Simulation summary

An H atom (neighbours Ga at 1.58 Å (which has 3 O), Zn at 1.94 Å (3 O); nearest O at 2.59 and 2.81 Å) at an O vacancy holding two H (charge +2; as one H on metal and a hydroxyl; the missing O was bonded to 1 In, 1 Ga and 2 Zn; nearest metals Ga at 1.8 Å, Zn at 2.1 Å, In at 2.5 Å, Zn at 2.9 Å and Zn at 3.5 Å) in amorphous In-Ga-Zn oxide (In:Ga:Zn = 4:2:3) was studied in r²SCAN (remark: such values missed their lab check, which had only other elements; a learned potential made the glass), where its nuclear quadrupole coupling constant C_Q of ²H equals 0.073 MHz and its η_Q equals 0.28.
acetic acid adsorbed on bare GaN(10-10) (coverage 1.01 per nm², intact) was studied in HSE06-D3//r2SCAN+rVV10 (remark: not checked against measurements; at best metastable, as a reacted form is lower in r2SCAN+rVV10), where its energy of adsorption, negative when adsorption is favorable equals -1.71 eV.
Within PBEsol on rescaled r2SCAN geometries (VASP), La solute atom at an Al lattice site, coherent TB on (111), in Al (Fm-3m) (with respect to the same site in the bulk) (remark: not checked against measurements; the reference site may not be converged) is found to have a segregation energy in a hexagonally stacked layer 0.0 Å from the fault centre of -0.152 eV and a site energy ΔE in a cubic (ABC) stacking environment, 2.3 Å from the central plane of the planar defect of -0.156 eV.
MoO2Cl2 adsorbed on a full inhibitor layer of butylphosphonic acid (bound by BuPO3H2 + OH* → PC4H10O3* + H2O; 3.4 per nm²), less one molecule per cell, on OH-terminated amorphous TiO2 (4.1 OH nm⁻²) (in-plane cell area 1.46 nm², pressure of the gas 10 Pa) was studied in transition-state theory on rev-vdW-DF2//r2SCAN+rVV10 (remark: not checked against measurements; one patch of a glass that a learned potential made; the reference layer relaxed to a lower form; with estimated vibrations), where its log10 of the equilibrium fractional coverage by the intact molecule at 400 °C, ignoring reactions equals -8.1.
Within PBEsol on rescaled r2SCAN geometries, a free-standing (10-10) nanofilm (thickness 1.17 nm) of Ru (P63/mmc) (10-atomic-layer slab, Ru termination on both sides, each cut 0.78 Å above the adjacent layer, 300 K, current ∥ [0001]) (remark: not checked against measurements; functionals differ widely on its moments) is found to have a ballistic-limit G/W of 17.2 G₀/nm, an area-normalized ballistic conductance of 1.14 ×10¹⁵ S/m², a ballistic conductance per area normalized to the bulk value of 0.675, a relative conductivity σ/σ_bulk (constant-τ approximation, same τ for both) of 0.369 and a majority-spin ballistic conductance fraction G_maj/(G_maj + G_min) of 53 %.
One impact of a neutral 25 eV Ar atom on initially bare Si(100), with buckled dimers (p(2×2)), after adding 10.2 Cl per nm² (incident along the normal, on a line that passes 1.95 Å from Cl 1.1 Å below the top and 1.75 Å from Si 4.3 Å below the top, slab at 0 K, depths below the host's highest atom, negative above it) was studied in r2SCAN molecular dynamics (remark: one trajectory, not a mean), where its distance from the impinging particle to its closest neighbor after 452.4 fs of simulation time equals 3.91 Å.
Within HSE06+rVV10 on r2SCAN+rVV10 geometries, Fe adatom on free-standing 1H-WSe2 monolayer with a WSe_3 vacancy cut from the upper face, one W removed with three of its Se neighbours (remark: the same calculation in r2SCAN+rVV10 missed its lab check; the top is a crossing of two electronic states) is found to have a relative energy of the permeation transition state (reference: isolated atom) of -4.10 eV and an energy relative to an adatom on the pristine sheet at the transition state for passing through of -3.76 eV.
A Ga atom (bonded to 4 O at 1.79 to 1.91 Å) in amorphous phase of In-Ga-Zn-O with 1:1:4 cation stoichiometry (pristine structure from quench run 4) was studied in r2SCAN with semicore states (remark: such values missed their lab check; a learned potential made the glass), where its ⁷¹Ga quadrupole coupling constant (C_Q) equals 20.3 MHz.
the step Ni(CH3CH(CH3)NCHCHNC(CH3)CH3)* → Ni* + CH3CH(CH3)NCHCHNC(CH3)CH3* on the (111) face of NiSi, Ni/Si-terminated was studied in harmonic transition-state theory on r2SCAN+rVV10//rev-vdW-DF2 (remark: the same calculation in rev-vdW-DF2 missed its lab check on barriers; the saddle has no imaginary mode on a rigid slab; the barrier may be far too high, as the path may not begin at the reactant's lowest pose), where its log10 of the rate constant of the forward reaction in s⁻¹ at 200 °C equals 2.5, its log10 of the rate constant of the forward reaction in s⁻¹ at 300 °C equals 4.3 and its log10 of the rate constant of the forward reaction in s⁻¹ at 400 °C equals 5.6.
Within ωB97M-V without VV10//ωB97X-D3(BJ), gaseous SbClBr2 (name: dibromochloroantimony) (remark: not checked against measurements) is found to have a static isotropic electronic polarizability α_iso of 14.9 Å^3.
Within r2SCAN-D4/SMD//B3LYP-D4, the aqueous cleavage of the Si-C bond of SiF3-CH3 (a cluster model of a low-k organosilicate) by water (3 further explicit waters, in pure water, associative path) (remark: this method missed its lab check; the change with temperature is unreliable) is found to have a log10 of the Eyring rate constant per bond (s⁻¹) in pure water at 80 °C of -8.3 and a log10 of the Eyring rate constant per bond (s⁻¹) in pure water at 160 °C of -6.0.
The reaction Br(g) → Br(surface) on clean p(2×2)-reconstructed Ge(100) surface with asymmetric (buckled) dimers after uptake of 1.6 Br atoms/nm² (cell area 1.28 nm²) was studied in HSE06//r2SCAN+rVV10 (remark: r2SCAN+rVV10 missed its lab check on metals), where its mean ΔE_rxn from zero up to this coverage equals -2.98 eV.
Within HISS, an O vacancy with added N near the interface of amorphous HfO2 on amorphous InGaZn4O7 (6.7 Å into the amorphous InGaZn4O7 from interface 1) (remark: one site in one model; a lower structure may be missing; includes a wider rearrangement of the stack; not checked against measurements) is found to have a reaction energy for defect passivation using N2 molecules as source or sink of atoms, Fermi level at the middle of the amorphous InGaZn4O7 band gap (exothermic negative) of 3.37 eV and an energy of reaction for passivation from NH3 with 3/2 H2 given off, Fermi energy at midgap of amorphous InGaZn4O7 (negative = exothermic) of 4.59 eV.
Within ωB97X-D3(BJ), gaseous cyclo[CH(CH3)CHCHCHCH] is found to have a dipole moment μ of 0.47 D.
Cu-doped Σ5 (001) twist grain boundary in fcc Ir (solute at the Ir site with the most free volume, 1 atom per 0.74 nm²) was studied in r²SCAN (remark: this method missed its lab check), where its solute segregation energy, referenced to a substitutional site in bulk Ir (negative values favour segregation) equals -0.25 eV.
Within transition-state theory on HSE06-D3(BJ)//r2SCAN+rVV10, Ge2H6 adsorbed on SiO2 (amorphous, dried, strained exposed Si, 1.4 free OH/nm²) (in-plane cell area 1.45 nm², pressure of the gas 10 Pa) (remark: not checked against measurements; one patch of a glass that a learned potential made; the slab has a lower form) is found to have a log10 of the equilibrium fractional coverage by the intact molecule at 250 °C, ignoring reactions of -6.2.